Simulation summary

Ni(iPr-amd)2(ads) → Ni(CH₃CH(CH₂)NC(CH₃)NCH(CH₃)CH₃)(iPr-amd)(ads) + H(ads) on C₂H₅-precovered (3.0 per nm²) Al/Ni-terminated NiAl(110), 1.64 nm² cell, iPr-amd: N,N'-diisopropylacetamidinate | rev-vdW-DF2 (remark: this method missed its lab check on clean surfaces' barriers; the surface itself rearranges; the clean surface was searched harder than the layer; it binds differently on the clean surface) | change in apparent activation energy relative to the clean surface, both measured from the gas phase: 1.25 eV
the reaction CH3CH2I* → CH3CHI* + H* on Mo(110) precovered with 10.7 F per nm², 1.12 nm² cell | r2SCAN+rVV10//rev-vdW-DF2 (remark: the same calculation in rev-vdW-DF2 missed its lab check on clean surfaces' barriers; the layer has a lower arrangement that the search missed; the layer rearranges into a higher form than its reference, and a lower one may exist; the clean surface's value is doubtful) | change in apparent activation energy relative to the clean surface, both measured from the gas phase: 1.35 eV
reaction H2* → 2 H* on Ru(10-15) precovered with 1.8 chd per nm², 1.69 nm² cell, chd: 1,3-cyclohexadiene | RPBE//rev-vdW-DF2 (remark: the clean surface's cell may differ in width) | change in apparent activation energy relative to the clean surface, both measured from the gas phase: -0.05 eV
reaction Pt(CH3)3(Cp)* → Pt(CH3)2(Cp)* + CH3* on Si-terminated PtSi(011) (axes b < a < c) precovered with 2.5 H per nm², 1.58 nm² of surface per periodic cell | rev-vdW-DF2 (remark: this method missed its lab check on clean surfaces' barriers; only an estimate, as no saddle converged; it binds differently on the clean surface) | change in apparent activation energy relative to the clean surface, both measured from the gas phase: 0.16 eV